First-principles data

With r2SCAN, we obtain for AgScS2 (R3m) an energy of formation of -1.43 eV/atom.

Calculations on FeSb4O12 (No. 1) with r²SCAN+U yield an energy of formation of -1.42 eV/atom.

Calculations on ε-Cu3Sb (No. 59) with r2SCAN yield an energy of formation of 0.10 eV/atom. In the lab, Cu3Sb (phase not stated) shows a formation enthalpy of -0.0271 eV/atom (298 K).

Calculations on Zr3Mn4Ge4 (Immm) with r2SCAN yield an energy of formation of -0.57 eV/atom.

Calculations on ZrHf2Ca3P6 (No. 12) with r2SCAN yield an energy of formation of -1.46 eV/atom.

Calculations on C12H9ClN4Pt (C2/c) with r²SCAN+rVV10 yield an energy of formation of 0.03 eV/atom.

With r2SCAN, we obtain for In4Rh5Ti (No. 123) an energy of formation of -0.61 eV/atom.

Calculations on LiTlNiF6 (P42nm) with r²SCAN+U yield an energy of formation of -2.37 eV/atom.

With r²SCAN+rVV10, we obtain for Tc(HF2)F4 (P-1) an energy of formation of -2.12 eV/atom.

Calculations on Ti2Pd9Sb (P4/mmm) with r2SCAN yield an energy of formation of -0.56 eV/atom.

Calculations on NiBaP (No. 64) with r2SCAN yield an energy of formation of -1.02 eV/atom.

With r2SCAN, we obtain for Y4ZnSeS2 (P2/m) an energy of formation of -1.72 eV/atom.

Calculations on Mg2Ca5 (No. 166) with r2SCAN yield an energy of formation of -0.02 eV/atom.

Calculations on ThMn12-type Fe12Zr with r2SCAN yield an energy of formation of 0.00 eV/atom.

Calculations on RbMnAuS2 (Cmme) with r²SCAN+rVV10 yield an energy of formation of -1.00 eV/atom.

With r2SCAN, we obtain for FePt2Cu (Pmmm) an energy of formation of -0.31 eV/atom.

Calculations on Sn2Zr2Sc (No. 127) with r2SCAN yield an energy of formation of -0.58 eV/atom.

With r²SCAN+rVV10, we obtain for Ba4TeAt4 (No. 12) an energy of formation of -1.67 eV/atom.

Calculations on CuNi2Ge4 (No. 166) with r2SCAN yield an energy of formation of -0.09 eV/atom.

With r²SCAN+rVV10, we obtain for MgCa3I2Br6 (No. 12) an energy of formation of -2.00 eV/atom.

With r²SCAN+U, we obtain for Np5Sr5O19 (No. 1) an energy of formation of -3.27 eV/atom.

Calculations on Pd6Y2As3 (No. 189) with r2SCAN yield an energy of formation of -0.84 eV/atom.

With r2SCAN, we obtain for IrLaGeO (No. 129) an energy of formation of -2.00 eV/atom.

Calculations on Sr8AuIn2 (C2/m) with r2SCAN yield an energy of formation of -0.38 eV/atom.